Simulation summary

F on O's site in amorphous InGaZnO4 of low density (4.75 g/cm³) (at an O site originally bonded to Ga at 1.81 Å, In at 2.05 Å, In at 2.21 Å, Fermi level at the conduction band minimum, against ½F2 and ½O2) was studied in r²SCAN (remark: a learned potential made the glass; not checked against measurements; one site in one model; may include the glass's own relaxation), where its formation energy (charge +1) equals -0.44 eV and its formation energy (charge -1) equals 0.40 eV.

a single F-for-O substitution in an amorphous oxide with cation composition In:Ga:Zn = 1:3:6 (O site with bonds to Ga (1.82, 1.83 Å) and Zn (1.98 Å) before defect formation, εF at the CBM, μ = ½E(F2) and ½E(O2)) was studied in HISS (remark: a learned potential made the glass; not checked against measurements; one site in one model; the ion has left its site, so it's more like an interstitial near a neutral vacancy), where its formation energy (charge -1) equals 0.24 eV.

Within DD-PBE0, Cl_i in a-In-Zn-O (In:Zn = 1:2) (site mean, EF set to the CBM, μ = ½E(Cl2)) (remark: a learned potential made the glass; not checked against measurements) is found to have a formation energy (charge -1) of -0.88 eV.

Within rev-vdW-DF2, Mo(CH3C(CH2)(CH3)N)((CH3)3CN)(N(CH3)2)2 adsorbed on Mo(110) (remark: this method missed its lab check; some starts fell apart, so it may be short-lived) is found to have a formation energy (against Mo(s), CH4(g), NH3(g) and H2(g)) of 6.14 eV.

Within optB88-vdW//rev-vdW-DF2, Co(PF3)3 on the Si-terminated (111) surface of CoSi2 (remark: the same calculation in rev-vdW-DF2 missed its lab check) is found to have a formation energy (against Co(s), HF(g), PH3(g) and H2(g)) of -7.38 eV.

Within rev-vdW-DF2, AlHCl adsorbed on the Rh (111) facet (remark: this method missed its lab check; a bond is so stretched that an adsorbate may be little more than its pieces; some starts fell apart, so it may be short-lived) is found to have a formation energy (against Al(s) and HCl(g)) of -3.38 eV.

Within rev-vdW-DF2, RuCl(CO)3 adsorbed on the Ru (0001) facet (remark: this method missed its lab check) is found to have a formation energy (against Ru(s), CH4(g), H2O(g), HCl(g) and H2(g)) of 2.05 eV.

Within r2SCAN+rVV10//rev-vdW-DF2, adsorbed SiH2N(CH3)2 on Ni–Si-terminated NiSi(010) (lattice constants ordered b < a < c) (remark: the same calculation in rev-vdW-DF2 missed its lab check) is found to have a formation energy (against CH4(g), NH3(g), SiH4(g) and H2(g)) of -0.42 eV.

Within RPBE//rev-vdW-DF2, Rh(C2H4)2* on Al/Rh-terminated RhAl(110) (remark: the same calculation in rev-vdW-DF2 missed its lab check) is found to have a formation energy (against Rh(s), CH4(g) and H2(g)) of 4.32 eV.

Within HSE06 (relaxed in HSE06), chlorine incorporated in place of oxygen in an amorphous Ga-Zn-O network (Ga-to-Zn ratio of 5 to 1) (on a threefold O site with Ga neighbors at 1.83, 1.84 and 1.92 Å in the pristine host, Fermi energy at the conduction band edge, with respect to ½Cl2 and ½O2) (remark: a learned potential made the glass; not checked against measurements; one site in one model) is found to have a formation energy (charge +1) of 3.87 eV.

Rh(C2H4)2 adsorbed on Si-terminated MnP-type RhSi(011) (axes b < a < c) was studied in RPBE//rev-vdW-DF2 (remark: the same calculation in rev-vdW-DF2 missed its lab check), where its formation energy (against Rh(s), CH4(g) and H2(g)) equals 4.05 eV.

Within HSE06 (relaxed in HSE06), fluorine incorporated in place of oxygen in an amorphous In-Zn-O network (In-to-Zn ratio of 2 to 1) (parent site O, CN = 3: Zn 1.90 Å, In 2.05 Å, In 2.08 Å, Fermi level: CBM, references: ½F2, ½O2) (remark: a learned potential made the glass; not checked against measurements; one site in one model) is found to have a formation energy (charge +1) of -1.40 eV.

Within HSE06, interstitial-type Si defect near the boundary of a SiO2 layer on Si3N4 (6.6 Å into the amorphous Si3N4 from interface 2, bonded to 4 N at charge +4, bonded to 1 H + 2 N + 1 Si at charge -2, Fermi level at the VBM of amorphous Si3N4, against Si) (remark: one site in one model; includes a wider rearrangement of the stack; the defect moves or rebonds away from this site; not converged with the cell's size; not checked against measurements) is found to have a formation energy (charge +4) of -5.41 eV and a formation energy (charge -2) of 6.81 eV.

Within RPBE//rev-vdW-DF2, the SiClF adsorbate on a Si/Ti-terminated (131) slab of C54-type TiSi2 (bulk axes a < b < c) (remark: the same calculation in rev-vdW-DF2 missed its lab check; some starts fell apart, so it may be short-lived) is found to have a formation energy (against HF(g), SiH4(g), HCl(g) and H2(g)) of -2.67 eV.

SiI3 on the Si-terminated (110) surface of Mo5Si3 was studied in optB88-vdW//rev-vdW-DF2 (remark: the same calculation in rev-vdW-DF2 missed its lab check; some starts fell apart, so it may be short-lived), where its formation energy (against HI(g), SiH4(g) and H2(g)) equals -3.70 eV.

Ru(OH) adsorbed at the Ru/Si-terminated (110) face of CsCl-type RuSi was studied in optB88-vdW//rev-vdW-DF2 (remark: the same calculation in rev-vdW-DF2 missed its lab check), where its formation energy (against Ru(s), H2O(g) and H2(g)) equals 0.94 eV.